Calculated properties

## Os$_2$Al$_3$ (#139), off-center O on the Os site
RPBE + defect scattering theory results
remark: not checked against measurements; spin-orbit coupling would change it
orientationally averaged specific residual resistivity (dilute limit): 49.0 μΩ cm per at.%

## SiC (#216), slip by 1/2[1-10] on the (111) plane, in the shuffle set, under 2% tensile biaxial strain in the plane
r²SCAN results
magnitude of the slip displacement vector: 3.142 Å

## SiO$_2$(101) (α-cristobalite, 4.9 single silanols/nm²), band of the umbrella of CH3 bonded to O (mixed with the antisymmetric deformation of CH3 bonded to C; one mode per cell) at the reacting site after the step O-H* + Hf(MeCp)2Me(OMe) → O-Hf(MeCp)2(OMe)* + CH4, 1.6 nm² cell
rev-vdW-DF2 results
remark: such values missed their lab check in r2SCAN+rVV10; the product may have lower forms
band position (harmonic approximation): 1426 cm-1

## HfF$_4$ surface with (100) orientation, reaction HfI* + 3 F* → Hf vacancy + HfF3I(g) at a top Hf atom (originally bonded to 6 F), 1.52 nm² cell
RPBE//r2SCAN+rVV10 results
remark: not checked against measurements
E$_{des}$ of the etch product: 0.56 eV

## protonolysis reaction SiH$_2$Cl$_2$(g) + HI(g) → SiHCl$_2$I(g) + H$_2$(g)
ωB97X-D3(BJ) results
activation entropy at 298 K and 1 bar relative to the separated reactants on the singlet surface: -132.8 J/(mol K)
zero-point energy correction to the activation enthalpy from separated reactants (singlet pathway): 2.9 kJ/mol

## an O vacancy near the interface of amorphous Al2O3 on amorphous InGaZn4O7, 5.1 Å into the amorphous Al2O3 from interface 2, at a site bonded to 3 Al
HSE results
remark: one site in one model; one charge is only metastable; a lower structure may be missing; this method missed its lab check
E$_t$ − E$_v$ (+2/0), a-Al$_2$O$_3$: 3.80 eV
trap depth below the conduction band of amorphous Al$_2$O$_3$, +2/0 transition: 1.64 eV

## freestanding (010)-oriented monoclinic HfO$_2$ (P21/c) thin film with a thickness of 6 cation layers, with 1 HCl taken up on each face per 26 Å² cell
r2SCAN+rVV10 results
remark: not checked against measurements; sensitive to the arrangement of H; the k-mesh can miss a band edge
mean IE of the two faces: 7.94 eV
average electron affinity (EA) of the top and bottom surfaces: 3.66 eV
calculated bandgap (counting any surface states): 4.29 eV

## clean buckled-dimer Si(100)-p(2×2), reaction HfCp(NMe2)3 → Hf(C5H5)(NMe2)2* + NMe2* (dissociative adsorption), 1.18 nm² cell
r2SCAN+rVV10 results
remark: the saddle covers only a later part of the step
ΔZPE of the activation barrier, relative to the path's initial state: 0.00 eV
zero-point correction to E$_{TS}$, with the separated reactants as the zero of energy: 0.07 eV